{"formula": "bare Ru(0001)", "case": "reaction Hacac → C5H7O2* + H* (by C-H scission; Hacac = acetylacetone (enol)), 1.01 nm² cell, gas at 10 Pa", "xc": "transition-state theory on rev-vdW-DF2//r2SCAN+rVV10", "remark": "this method missed its lab check on sticking probabilities", "log10(k_rev/s⁻¹) at 250 °C": 5.5, "log10 of the reactive sticking coefficient at 250 °C": 0.0}
{"formula": "bare Mo(110)", "case": "reaction [C8H17S]* + MoCl5 → Cl* + [C8H17S]MoCl4* at a full inhibitor layer of 1-octanethiol (bound by OctSH → C8H17S* + ½ H2; 5.9 per nm²), 1.54 nm² cell, gas at 10 Pa", "xc": "transition-state theory on optB88-vdW//r2SCAN+rVV10", "remark": "not checked against measurements; from a constrained structure, not a true saddle; its electronic state is in doubt; the top may be a constrained point on the way into the layer; with estimated vibrations", "log10(k_rev/s⁻¹) at 400 °C": -6.7}